DFT results

We ran rev-vdW-DF2 on Fe3Al2Si3O12 (Ia-3d, No. 230) (remark: in its own antiferromagnetic order) and found that its total magnetic moment per atom is 0.00 Bohr magnetons per atom.
We ran PBE on rock-salt EuTe and found that its total magnetic moment per atom is 3.50 Bohr magnetons per atom.
When BaFe12O19 (P6_3/mmc, No. 194) is calculated with r²SCAN+D3 (remark: D3 may have made this false), the total magnetic moment per atom is 0.62 Bohr magnetons per atom. Experimentally, BaFe12O19 (P63/mmc) has a saturation moment per atom of 0.622 μB (M-type hexagonal ferrite, per formula unit, at 0 K).
When LuNi2B2C (I4/mmm, No. 139) is calculated with HSE06+D3, the total magnetic moment per atom is 0.06 Bohr magnetons per atom.
We ran r²SCAN+D3 on TbFeO3 (Pnma) (remark: in its own antiferromagnetic order; 4f moments left out) and found that its total magnetic moment per atom is 0.00 Bohr magnetons per atom.
We ran rev-vdW-DF2 on YbB6 (Pm-3m, No. 221) and found that its total magnetic moment per atom is 0.00 Bohr magnetons per atom.
We ran HSE06+D3 on haydeeite (Cu3Mg(OH)6Cl2) and found that its total magnetic moment per atom is 0.17 Bohr magnetons per atom.
We ran vdW-DF3-opt2 on BaFe2Se3 (Pnma, No. 62) (remark: in its own antiferromagnetic order) and found that its total magnetic moment per atom is 0.00 Bohr magnetons per atom.